Crystal & Space group & Case & Functional & Result & experimental value \\
\hline
AsPPbRu & #156 & - & revTPSS & computed E$_g$ 0.00 eV & - \\
CaS$_6$Sb$_2$Ti & #146 & - & SevenNet-l3i5 (machine-learned potential) & compression modulus 27 GPa & - \\
Fe$_5$Ge$_2$MnSn$_2$ & #8 & under uniaxial strain of +3% in the [100] direction & PBE & lattice constant a 9.261 Å; cell length b 5.119 Å; lattice parameter c 7.092 Å; theoretical density 7.864 g/cm³; average nearest-neighbor distance 2.535 Å; shortest Sn–neighbor distance in the first coordination shell 2.570 Å & - \\
wurtzite SZn & - & - & GW (G0W0 from PBE) & computed E$_g$ 3.41 eV & band gap 3.91 eV (2H, 2 K, gap at Gamma) \\